crystal & space group & system & method & result \\
\hline
Pb4SSe2Te & F222 & +1.5% biaxial strain in the (110) plane & MS1 & calculated band gap 0.2 eV \\
Ti2NbVO8 & P2/m & +1% biaxial strain in the (001) plane & DFT-PBEsol & calculated band gap 0.0 eV \\
TiZrBi & P4/nmm & - & LDA (VWN) & density of states within about 0.2 eV of the Fermi energy 1.353 states/eV per atom \\
ordered Sn$_{0.8}$Ge$_{0.2}$Te & I4 & +3% biaxial strain in the (001) plane & DFT-r2SCAN & m$_{h}$* (harmonic average over directions) 0.152 mₑ; E$_{strain}$ 19.29 meV per atom; direction-averaged in-plane stress σ$_{ip}$ (positive for tension) 3.034 GPa \\
Na$_{3}$AsS$_{4}$ & Pmn2$_{1}$ & - & PET-MAD-S 1.6 (machine-learned potential) & bulk modulus 26 GPa \\
Bi2S2Se & R-3m & - & rev-vdW-DF2 & single-crystal elastic constant C13 20.51 GPa; single-crystal elastic constant C33 36.40 GPa; single-crystal elastic constant C44 22.57 GPa; Poisson's ratio (Hill) 0.241 \\
ordered Mg$_{0.25}$Cd$_{0.75}$Se$_{0.75}$Te$_{0.25}$ & Amm2 & - & BLYP & electron effective mass m* 0.08 mₑ \\
PdIn2F5 & P4/mmm & -1% biaxial strain in the (001) plane & DFT-PBEsol & average volume per atom 18 Å³ per atom \\